Within r²SCAN, barium hexafluorotitanate in Fm-3m, cubic is found to have a dNN(Ti–F) of 1.87 Å and a dNN(Ba–F) of 2.60 Å.